Crystal, Method, Energy relative to the initial configuration [eV]
"Si: the Si(001) surface with 2 B and 4 H added, structure a734d2", PBEsol, -1.09
"HfO2: polar orthorhombic HfO2 with 1 N, 1 Ti and 1 H added, and 1 Hf and 2 O removed, in charge state +2, structure 41046b", PBEsol, -0.33
"SiO2: α-quartz with 1 Al and 1 H added, and 2 O and 1 Si removed, in charge state +2, structure 410ee8", PBEsol, -0.59
"AlN: AlN with 2 B and 1 Si added, and 2 Al removed, in charge state +2, structure a2893c", r2SCAN meta-GGA, -3.08
"InP(110) surface structure no. 776035 (atoms added: 2 O and 4 H, atoms removed: 1 P)", PBEsol, -0.03
"Ru: the Ru(0001) surface with 4 Cl added, structure 1875dd", r2SCAN meta-GGA, -2.97
"GaN: GaN with 2 C and 1 Si added, and 1 Ga and 1 N removed, in charge state +2, structure 6fc469", PBEsol, -1.40